Simulation summary

- ordered Si0.5Ge0.25Sn0.25 in R3m, +1.5% biaxial strain in the (10-10) plane: PET-MAD-S 1.6 (machine-learned potential) strain energy 4.999 meV atom⁻¹, mean in-plane normal stress in the tension-positive convention 2.078 GPa
- HfNb2MoN4 in P2/m: PBEsol volume 10.6 Å³ per atom
- TaW2 in Fmmm, +1.2% biaxial strain in the (001) plane: PBE a-axis lattice constant 3.254 Å, b-axis lattice constant 4.628 Å, c 13.47 Å, density 17.96 g/cm³, average nearest-neighbour interatomic distance 2.746 Å, smallest first-neighbour distance of tungsten 2.718 Å
- Na4MoWO8 in F-43m, +1.2% uniaxial strain along [110]: optB88-vdW reciprocal of the direction-averaged inverse hole effective mass 3.781 m_0
- Cr4AlS8 in F-43m: WC average DOS within approximately ±0.4 eV of the Fermi level 0.493 states/eV per atom, spin polarization ratio near the Fermi energy -22.34 %, maximum local spin moment 0.215 μ_B
- BaZrGe2Si2 in Imm2: PBE a-axis lattice constant 3.882 Å, b-axis lattice constant 3.990 Å, c 17.58 Å, density 5.245 g/cm³, average nearest-neighbour interatomic distance 2.626 Å
- BaAl4 in I4/mmm: PBEsol volume 23.0 Å³ per atom
- stannite Cu2HgGeS4 in I-42m, +0.75% biaxial strain in the (001) plane: r²SCAN (remark: without LO-TO splitting) highest-frequency Γ mode without LO–TO splitting 369 cm-1
- NiAgCu4 in R-3m: MACE-MPA-0 (machine-learned potential) C11 61.40 GPa, C12 87.36 GPa, C13 81.04 GPa, C33 127.2 GPa, C44 49.57 GPa
- FeCo in R-3m, on the lattice of IrCo: PBEsol average DOS within approximately ±0.2 eV of the Fermi level 1.196 states/eV per atom, average Fermi velocity 2.699 10⁵ m/s, spin polarization ratio near the Fermi energy -72.93 %, maximum local spin moment 2.675 μ_B, direction-averaged Drude plasma frequency 5.985 eV, in-plane Drude plasma frequency 6.088 eV; vs experimental value: unstrained FeCo (Pm-3m): ordered moment 2.9 μB (for Fe, ordered alloy, neutron diffraction and magnetometer)
- WSeTe, nanosheet, +1.2% biaxial strain in its plane: r²SCAN (remark: doubtful) conduction band minimum below the vacuum level 4.26 eV
- TiSn2Se6, nanosheet, +3% uniaxial strain along a shortest lattice vector, other dimensions held: PBEsol conduction band minimum below the vacuum level 5.82 eV